DFT results

Task: estimate the hybrid DFT (HSE06) result for PbCd3Se3Te (space group No. 25).
Answer: calculated largest spacing between adjacent energy levels near the Fermi level 1.993 eV and calculated HOMO-LUMO energy gap ΔE_HL 1.993 eV

Q: What does HISS give for the (100) surface of VW8 (space group I4/mmm) (14.1 Å film)?
A: The density of states within about 0.2 eV of the Fermi energy is 0.482 states/eV per atom.

Task: estimate the OFR2 result for a neutral Sn vacancy in Ag2SnSb (space group P21/m) (32-atom cell).
Answer: density of states within about 0.4 eV of the Fermi energy 0.377 states/eV per atom

Q: What does DFT (r2SCAN) give for Sc4ZrCu (space group No. 123)?
A: The unit-cell parameter a is 3.202 angstrom and the lattice parameter c is 12.95 angstrom.

Task: estimate the PET-MAD-S 1.6 (machine-learned potential) result for Sc6Rh5Ge (space group No. 71).
Answer: G_VRH 50.85 GPa, Hill-averaged Young's modulus 135.0 GPa, ν (Hill average) 0.327, longitudinal wave speed c_L in a polycrystal 5.309 km/s, transverse elastic wave velocity in the polycrystal 2.690 km/s and elastic Debye temperature θ_D 350.0 K

Q: What does PET-OMat-S (machine-learned potential) give for the (110) surface of TiRuCoGe (space group F-43m) (8.4 Å film)?
A: The specific surface energy is 1.61 J m-2.

Q: What does hybrid DFT (HSE06) give for BaCuSb(11-20) (space group No. 194) (film 4.5 angstroms in thickness)?
A: The calculated lowest direct band-gap energy E_dir is 1.609 eV.

Task: estimate the DFT (r2SCAN) result for AlP3 (space group No. 166).
Answer: density of states within about 0.2 eV of the Fermi energy 0.040 states/eV per atom

Q: What does HISS give for Ca_Zr in WC-type zirconium monotelluride (doped with 25% calcium)?
A: The density of states within about 0.4 eV of the Fermi energy is 0.518 states/eV per atom.

Q: What does DFT (LDA) give for Ga3AlAs4 (space group P3m1)?
A: The calculated largest spacing between adjacent energy levels near the Fermi level is 0.478 eV and the calculated HOMO-LUMO energy gap ΔE_HL is 0.478 eV.
Experiment gives Ga0.75Al0.25As (alloy, F-43m) a band gap of 1.81 eV (film, 300 K, direct, reflectivity).

Q: What does DFT-PBEsol give for Au2CuSn3 (space group P21/m)?
A: The density of states within about 0.4 eV of the Fermi energy is 0.360 states/eV per atom.

Q: What does DFT (r2SCAN) give for HfTa4C4 (space group No. 87)?
A: The formation enthalpy is -0.79 eV per atom.